Simulation summary

## BaGa2SiSe6 in P1, #1
Boltzmann equation in r2SCAN results
off-diagonal share of the lattice thermal conductivity at 300 K from r2SCAN Boltzmann transport: 14.45 %
anisotropy factor κ_lat(max)/κ_lat(min) at T = 300 K from the BTE with the r2SCAN meta-GGA: 1.15
300 K lattice thermal conductivity (LTC) in the lowest-κ direction from r2SCAN Boltzmann transport calculations: 0.66 W m⁻¹ K⁻¹
average frequency-normalised phonon linewidth at 300 K (Boltzmann transport, r2SCAN): 2.53 %
lattice thermal conductivity (κ_xx + κ_yy + κ_zz)/3 at 300 K (r2SCAN, BTE): 0.70 W m⁻¹ K⁻¹

## ordered Hg0.5Cd0.5Te0.5Se0.5 in R3m, #160
Boltzmann equation in r2SCAN+rVV10 results
off-diagonal share of the lattice thermal conductivity at 300 K from r2SCAN Boltzmann transport: 8.68 %
average frequency-normalised phonon linewidth at 300 K (Boltzmann transport, r2SCAN): 7.43 %

## SrZrTeO6 in P312, #149
Boltzmann equation in r2SCAN results
off-diagonal share of the lattice thermal conductivity at 300 K from r2SCAN Boltzmann transport: 2.96 %
anisotropy factor κ_lat(max)/κ_lat(min) at T = 300 K from the BTE with the r2SCAN meta-GGA: 1.76
300 K lattice thermal conductivity (LTC) in the lowest-κ direction from r2SCAN Boltzmann transport calculations: 3.43 W m⁻¹ K⁻¹
r2SCAN average phonon linewidth-to-frequency ratio at 300 K: 1.5 %
orientationally averaged κ_lat at 300 K from r2SCAN: 5.18 W m⁻¹ K⁻¹

## kesterite copper zinc tin selenide in I-4, #82
Boltzmann equation in r2SCAN results
off-diagonal share of the lattice thermal conductivity at 300 K from r2SCAN Boltzmann transport: 1.88 %
r2SCAN average phonon linewidth-to-frequency ratio at 300 K: 2.6 %

## BaBiSe3 in P212121, #19
Boltzmann equation in r2SCAN results
off-diagonal share of the lattice thermal conductivity at 300 K from r2SCAN Boltzmann transport: 41.55 %
r2SCAN anisotropy ratio (max/min) of the lattice thermal conductivity κ_L at 300 K: 1.42
lowest directional κ_L at 300 K (r2SCAN): 0.37 W m⁻¹ K⁻¹
r2SCAN average phonon linewidth-to-frequency ratio at 300 K: 4.4 %
lattice thermal conductivity (κ_xx + κ_yy + κ_zz)/3 at 300 K (r2SCAN, BTE): 0.46 W m⁻¹ K⁻¹

## diphosphorus trisulfide (P2S3) in P21/c, #14
Boltzmann equation in r2SCAN+rVV10 results
off-diagonal share of the lattice thermal conductivity at 300 K from r2SCAN Boltzmann transport: 3.12 %
anisotropy factor κ_lat(max)/κ_lat(min) at T = 300 K from the BTE with the r2SCAN meta-GGA: 10.01
lattice thermal conductivity along the least conductive direction at 300 K (dispersion-corrected r2SCAN): 1.02 W m⁻¹ K⁻¹
mean relative phonon linewidth at 300 K (dispersion-corrected r2SCAN): 1.0 %
lattice thermal conductivity (κ_xx + κ_yy + κ_zz)/3 at 300 K (r2SCAN, BTE): 5.12 W m⁻¹ K⁻¹

## lutetium stannate (Lu2Sn2O7) in Fd-3m, #227
Boltzmann equation in r2SCAN results
off-diagonal share of the lattice thermal conductivity at 300 K from r2SCAN Boltzmann transport: 24.31 %
anisotropy factor κ_lat(max)/κ_lat(min) at T = 300 K from the BTE with the r2SCAN meta-GGA: 1.00
300 K lattice thermal conductivity (LTC) in the lowest-κ direction from r2SCAN Boltzmann transport calculations: 2.41 W m⁻¹ K⁻¹
average frequency-normalised phonon linewidth at 300 K (Boltzmann transport, r2SCAN): 5.25 %
lattice thermal conductivity (κ_xx + κ_yy + κ_zz)/3 at 300 K (r2SCAN, BTE): 2.41 W m⁻¹ K⁻¹
r²SCAN κ_l,avg at T = 300 K and grain size d = 20 nm: 1.49 W m⁻¹ K⁻¹

## Ba3Sr4O7 in Immm, #71
Boltzmann equation in r2SCAN results
off-diagonal share of the lattice thermal conductivity at 300 K from r2SCAN Boltzmann transport: 20.84 %
anisotropy factor κ_lat(max)/κ_lat(min) at T = 300 K from the BTE with the r2SCAN meta-GGA: 1.29
300 K lattice thermal conductivity (LTC) in the lowest-κ direction from r2SCAN Boltzmann transport calculations: 1.96 W m⁻¹ K⁻¹
average frequency-normalised phonon linewidth at 300 K (Boltzmann transport, r2SCAN): 7.29 %
orientationally averaged κ_lat at 300 K from r2SCAN: 2.21 W m⁻¹ K⁻¹

## monoclinic gallia
Boltzmann equation in r2SCAN results
off-diagonal share of the lattice thermal conductivity at 300 K from r2SCAN Boltzmann transport: 1.76 %
r2SCAN anisotropy ratio (max/min) of the lattice thermal conductivity κ_L at 300 K: 1.65
lowest directional κ_L at 300 K (r2SCAN): 13.49 W m⁻¹ K⁻¹
r2SCAN average phonon linewidth-to-frequency ratio at 300 K: 1.3 %
lattice thermal conductivity (κ_xx + κ_yy + κ_zz)/3 at 300 K (r2SCAN, BTE): 17.52 W m⁻¹ K⁻¹
lab value: thermal conductivity = 21 W/(m K) (β)

## Mg2ZnSeS2 in Cmc21, #36
Boltzmann equation in r2SCAN results
off-diagonal share of the lattice thermal conductivity at 300 K from r2SCAN Boltzmann transport: 1.31 %
anisotropy factor κ_lat(max)/κ_lat(min) at T = 300 K from the BTE with the r2SCAN meta-GGA: 1.24
300 K lattice thermal conductivity (LTC) in the lowest-κ direction from r2SCAN Boltzmann transport calculations: 10.46 W m⁻¹ K⁻¹
average frequency-normalised phonon linewidth at 300 K (Boltzmann transport, r2SCAN): 0.98 %
orientationally averaged κ_lat at 300 K from r2SCAN: 11.5 W m⁻¹ K⁻¹

## BaPbTeO6 in P312, #149
Boltzmann equation in r2SCAN results
off-diagonal share of the lattice thermal conductivity at 300 K from r2SCAN Boltzmann transport: 3.09 %
anisotropy factor κ_lat(max)/κ_lat(min) at T = 300 K from the BTE with the r2SCAN meta-GGA: 1.61
300 K lattice thermal conductivity (LTC) in the lowest-κ direction from r2SCAN Boltzmann transport calculations: 2.74 W m⁻¹ K⁻¹
average frequency-normalised phonon linewidth at 300 K (Boltzmann transport, r2SCAN): 1.72 %
lattice thermal conductivity (κ_xx + κ_yy + κ_zz)/3 at 300 K (r2SCAN, BTE): 3.85 W m⁻¹ K⁻¹
r²SCAN κ_l,avg at T = 300 K and grain size d = 20 nm: 1.7 W m⁻¹ K⁻¹

## SrGe2O5 in Cmce
Boltzmann equation in r2SCAN results
off-diagonal share of the lattice thermal conductivity at 300 K from r2SCAN Boltzmann transport: 15.22 %
anisotropy factor κ_lat(max)/κ_lat(min) at T = 300 K from the BTE with the r2SCAN meta-GGA: 2.77
lowest directional κ_L at 300 K (r2SCAN): 1.71 W m⁻¹ K⁻¹
average frequency-normalised phonon linewidth at 300 K (Boltzmann transport, r2SCAN): 2.65 %
lattice thermal conductivity (κ_xx + κ_yy + κ_zz)/3 at 300 K (r2SCAN, BTE): 3.07 W m⁻¹ K⁻¹

## Al2GeSe in I-42d, #122
Boltzmann equation in r2SCAN results
off-diagonal share of the lattice thermal conductivity at 300 K from r2SCAN Boltzmann transport: 1.13 %
anisotropy factor κ_lat(max)/κ_lat(min) at T = 300 K from the BTE with the r2SCAN meta-GGA: 1.05
300 K lattice thermal conductivity (LTC) in the lowest-κ direction from r2SCAN Boltzmann transport calculations: 21.65 W m⁻¹ K⁻¹
average frequency-normalised phonon linewidth at 300 K (Boltzmann transport, r2SCAN): 0.76 %
orientationally averaged κ_lat at 300 K from r2SCAN: 22.43 W m⁻¹ K⁻¹

## PbBi2Se4 in R-3m, #166
Boltzmann equation in r2SCAN+rVV10 results
off-diagonal share of the lattice thermal conductivity at 300 K from r2SCAN Boltzmann transport: 15.44 %
anisotropy factor κ_lat(max)/κ_lat(min) at T = 300 K from the BTE with the r2SCAN meta-GGA: 2.72
300 K lattice thermal conductivity (LTC) in the lowest-κ direction from r2SCAN Boltzmann transport calculations: 0.63 W m⁻¹ K⁻¹
average frequency-normalised phonon linewidth at 300 K (Boltzmann transport, r2SCAN): 4.78 %
lattice thermal conductivity (κ_xx + κ_yy + κ_zz)/3 at 300 K (r2SCAN, BTE): 1.36 W m⁻¹ K⁻¹

## AgZnGaSe3 in Cm, #8
Boltzmann equation in r2SCAN+rVV10 results
off-diagonal share of the lattice thermal conductivity at 300 K from r2SCAN Boltzmann transport: 5.53 %
anisotropy factor κ_lat(max)/κ_lat(min) at T = 300 K from the BTE with the r2SCAN meta-GGA: 1.47
300 K lattice thermal conductivity (LTC) in the lowest-κ direction from r2SCAN Boltzmann transport calculations: 1.60 W m⁻¹ K⁻¹
average frequency-normalised phonon linewidth at 300 K (Boltzmann transport, r2SCAN): 3.37 %
lattice thermal conductivity (κ_xx + κ_yy + κ_zz)/3 at 300 K (r2SCAN, BTE): 1.88 W m⁻¹ K⁻¹
average lattice thermal conductivity at 300 K for a grain size of 20 nm (r2SCAN+rVV10): 0.898 W m⁻¹ K⁻¹

## Al2SiTe in I-42d, #122
Boltzmann equation in r2SCAN results
off-diagonal share of the lattice thermal conductivity at 300 K from r2SCAN Boltzmann transport: 0.67 %
anisotropy factor κ_lat(max)/κ_lat(min) at T = 300 K from the BTE with the r2SCAN meta-GGA: 1.09
300 K lattice thermal conductivity (LTC) in the lowest-κ direction from r2SCAN Boltzmann transport calculations: 14.81 W m⁻¹ K⁻¹
r2SCAN average phonon linewidth-to-frequency ratio at 300 K: 0.7 %
lattice thermal conductivity (κ_xx + κ_yy + κ_zz)/3 at 300 K (r2SCAN, BTE): 15.74 W m⁻¹ K⁻¹

## BaMo2O4(PO4)2 in P21/c, #14
Boltzmann equation in r2SCAN results
off-diagonal share of the lattice thermal conductivity at 300 K from r2SCAN Boltzmann transport: 13.73 %
anisotropy factor κ_lat(max)/κ_lat(min) at T = 300 K from the BTE with the r2SCAN meta-GGA: 1.95
300 K lattice thermal conductivity (LTC) in the lowest-κ direction from r2SCAN Boltzmann transport calculations: 1.66 W m⁻¹ K⁻¹
average frequency-normalised phonon linewidth at 300 K (Boltzmann transport, r2SCAN): 1.93 %
orientationally averaged κ_lat at 300 K from r2SCAN: 2.24 W m⁻¹ K⁻¹

## HfTi2N4 in Cmcm, #63
Boltzmann equation in r2SCAN results
off-diagonal share of the lattice thermal conductivity at 300 K from r2SCAN Boltzmann transport: 8.17 %
average frequency-normalised phonon linewidth at 300 K (Boltzmann transport, r2SCAN): 3.21 %

## SmV2O6(IO3) in Pbcm, #57
Boltzmann equation in r2SCAN results
off-diagonal share of the lattice thermal conductivity at 300 K from r2SCAN Boltzmann transport: 25.22 %
r2SCAN average phonon linewidth-to-frequency ratio at 300 K: 2.8 %

## ordered Mg0.8Zn0.2Se in R3m, #160
Boltzmann equation in r2SCAN results
off-diagonal share of the lattice thermal conductivity at 300 K from r2SCAN Boltzmann transport: 0.91 %
anisotropy factor κ_lat(max)/κ_lat(min) at T = 300 K from the BTE with the r2SCAN meta-GGA: 1.42
300 K lattice thermal conductivity (LTC) in the lowest-κ direction from r2SCAN Boltzmann transport calculations: 10.95 W m⁻¹ K⁻¹
average frequency-normalised phonon linewidth at 300 K (Boltzmann transport, r2SCAN): 0.76 %
lattice thermal conductivity (κ_xx + κ_yy + κ_zz)/3 at 300 K (r2SCAN, BTE): 14.01 W m⁻¹ K⁻¹

## calcium gallogermanate (Ca3Ga2Ge4O14) in C2, #5
Boltzmann equation in r2SCAN results
off-diagonal share of the lattice thermal conductivity at 300 K from r2SCAN Boltzmann transport: 53.17 %
anisotropy factor κ_lat(max)/κ_lat(min) at T = 300 K from the BTE with the r2SCAN meta-GGA: 1.29
lowest directional κ_L at 300 K (r2SCAN): 1.23 W m⁻¹ K⁻¹
average frequency-normalised phonon linewidth at 300 K (Boltzmann transport, r2SCAN): 5.18 %
lattice thermal conductivity (κ_xx + κ_yy + κ_zz)/3 at 300 K (r2SCAN, BTE): 1.37 W m⁻¹ K⁻¹

## GeTeO5 in P21
Boltzmann equation in r2SCAN results
off-diagonal share of the lattice thermal conductivity at 300 K from r2SCAN Boltzmann transport: 5.55 %
anisotropy factor κ_lat(max)/κ_lat(min) at T = 300 K from the BTE with the r2SCAN meta-GGA: 2.60
300 K lattice thermal conductivity (LTC) in the lowest-κ direction from r2SCAN Boltzmann transport calculations: 2.57 W m⁻¹ K⁻¹
average frequency-normalised phonon linewidth at 300 K (Boltzmann transport, r2SCAN): 1.72 %
orientationally averaged κ_lat at 300 K from r2SCAN: 4.31 W m⁻¹ K⁻¹

## Cd3BeS4 in I-42m, #121
Boltzmann equation in r2SCAN results
off-diagonal share of the lattice thermal conductivity at 300 K from r2SCAN Boltzmann transport: 1.41 %
anisotropy factor κ_lat(max)/κ_lat(min) at T = 300 K from the BTE with the r2SCAN meta-GGA: 1.14
300 K lattice thermal conductivity (LTC) in the lowest-κ direction from r2SCAN Boltzmann transport calculations: 5.89 W m⁻¹ K⁻¹
average frequency-normalised phonon linewidth at 300 K (Boltzmann transport, r2SCAN): 1.29 %
orientationally averaged κ_lat at 300 K from r2SCAN: 6.4 W m⁻¹ K⁻¹

## CuHg2AlS4 in I-4, #82
Boltzmann equation in r2SCAN results
off-diagonal share of the lattice thermal conductivity at 300 K from r2SCAN Boltzmann transport: 13.77 %
anisotropy factor κ_lat(max)/κ_lat(min) at T = 300 K from the BTE with the r2SCAN meta-GGA: 1.02
300 K lattice thermal conductivity (LTC) in the lowest-κ direction from r2SCAN Boltzmann transport calculations: 0.85 W m⁻¹ K⁻¹
average frequency-normalised phonon linewidth at 300 K (Boltzmann transport, r2SCAN): 4.69 %
orientationally averaged κ_lat at 300 K from r2SCAN: 0.858 W m⁻¹ K⁻¹

## ilmenite-type zinc metatitanate
Boltzmann equation in r2SCAN+rVV10 results
off-diagonal share of the lattice thermal conductivity at 300 K from r2SCAN Boltzmann transport: 7.68 %
anisotropy factor κ_lat(max)/κ_lat(min) at T = 300 K from the BTE with the r2SCAN meta-GGA: 1.20
300 K lattice thermal conductivity (LTC) in the lowest-κ direction from r2SCAN Boltzmann transport calculations: 6.10 W m⁻¹ K⁻¹
average frequency-normalised phonon linewidth at 300 K (Boltzmann transport, r2SCAN): 2.92 %
lattice thermal conductivity (κ_xx + κ_yy + κ_zz)/3 at 300 K (r2SCAN, BTE): 6.89 W m⁻¹ K⁻¹
average lattice thermal conductivity at 300 K for a grain size of 20 nm (r2SCAN+rVV10): 3.09 W m⁻¹ K⁻¹

## ordered Mg0.5Zn0.5S in P-4m2, #115
Boltzmann equation in r2SCAN+rVV10 results
off-diagonal share of the lattice thermal conductivity at 300 K from r2SCAN Boltzmann transport: 0.54 %
anisotropy factor κ_lat(max)/κ_lat(min) at T = 300 K from the BTE with the r2SCAN meta-GGA: 1.24
lattice thermal conductivity along the least conductive direction at 300 K (dispersion-corrected r2SCAN): 15.45 W m⁻¹ K⁻¹
average frequency-normalised phonon linewidth at 300 K (Boltzmann transport, r2SCAN): 1.01 %
lattice thermal conductivity (κ_xx + κ_yy + κ_zz)/3 at 300 K (r2SCAN, BTE): 17.94 W m⁻¹ K⁻¹

## Mg3MoO6 in R3, #146
Boltzmann equation in r2SCAN results
off-diagonal share of the lattice thermal conductivity at 300 K from r2SCAN Boltzmann transport: 7.01 %
anisotropy factor κ_lat(max)/κ_lat(min) at T = 300 K from the BTE with the r2SCAN meta-GGA: 1.10
300 K lattice thermal conductivity (LTC) in the lowest-κ direction from r2SCAN Boltzmann transport calculations: 6.13 W m⁻¹ K⁻¹
r2SCAN average phonon linewidth-to-frequency ratio at 300 K: 2.0 %
orientationally averaged κ_lat at 300 K from r2SCAN: 6.53 W m⁻¹ K⁻¹

## olivine-type LiScSiO4
Boltzmann equation in r2SCAN results
off-diagonal share of the lattice thermal conductivity at 300 K from r2SCAN Boltzmann transport: 13.05 %
anisotropy factor κ_lat(max)/κ_lat(min) at T = 300 K from the BTE with the r2SCAN meta-GGA: 1.37
300 K lattice thermal conductivity (LTC) in the lowest-κ direction from r2SCAN Boltzmann transport calculations: 4.00 W m⁻¹ K⁻¹
average frequency-normalised phonon linewidth at 300 K (Boltzmann transport, r2SCAN): 3.48 %
orientationally averaged κ_lat at 300 K from r2SCAN: 4.79 W m⁻¹ K⁻¹

## InGeO3 in P-31m, #162
Boltzmann equation in r2SCAN results
off-diagonal share of the lattice thermal conductivity at 300 K from r2SCAN Boltzmann transport: 1.00 %
anisotropy factor κ_lat(max)/κ_lat(min) at T = 300 K from the BTE with the r2SCAN meta-GGA: 1.85
300 K lattice thermal conductivity (LTC) in the lowest-κ direction from r2SCAN Boltzmann transport calculations: 12.70 W m⁻¹ K⁻¹
r2SCAN average phonon linewidth-to-frequency ratio at 300 K: 1.1 %
orientationally averaged κ_lat at 300 K from r2SCAN: 19.9 W m⁻¹ K⁻¹

## indium beta-alumina (InAl11O17)
Boltzmann equation in r2SCAN results
off-diagonal share of the lattice thermal conductivity at 300 K from r2SCAN Boltzmann transport: 13.78 %
average frequency-normalised phonon linewidth at 300 K (Boltzmann transport, r2SCAN): 1.56 %

## CdBe4Te5 in I-4m2, #119
Boltzmann equation in r2SCAN results
off-diagonal share of the lattice thermal conductivity at 300 K from r2SCAN Boltzmann transport: 0.75 %
r2SCAN anisotropy ratio (max/min) of the lattice thermal conductivity κ_L at 300 K: 2.61
lowest directional κ_L at 300 K (r2SCAN): 5.27 W m⁻¹ K⁻¹
r2SCAN average phonon linewidth-to-frequency ratio at 300 K: 0.6 %
lattice thermal conductivity (κ_xx + κ_yy + κ_zz)/3 at 300 K (r2SCAN, BTE): 10.94 W m⁻¹ K⁻¹

## In2SnTe in I-42d
Boltzmann equation in r2SCAN+rVV10 results
off-diagonal share of the lattice thermal conductivity at 300 K from r2SCAN Boltzmann transport: 2.47 %
anisotropy factor κ_lat(max)/κ_lat(min) at T = 300 K from the BTE with the r2SCAN meta-GGA: 1.13
300 K lattice thermal conductivity (LTC) in the lowest-κ direction from r2SCAN Boltzmann transport calculations: 3.66 W m⁻¹ K⁻¹
average frequency-normalised phonon linewidth at 300 K (Boltzmann transport, r2SCAN): 2.02 %
lattice thermal conductivity (κ_xx + κ_yy + κ_zz)/3 at 300 K (r2SCAN, BTE): 3.97 W m⁻¹ K⁻¹